Simulation summary

formula	system	theory	remark	isotropic ¹¹⁹Sn hyperfine coupling a [MHz]	axial ¹¹⁹Sn hyperfine coupling b (A∥ = a + 2b) [MHz]
rutile SnO2	O_i, charge +1, spin 1/2, about C1 symmetry, nucleus: Sn with 6 O at 2.06 to 2.07 Å, 4.27 Å from the atom with the most spin	hybrid DFT (HSE06)	the isotropic part lacks core polarization	6.57	-0.32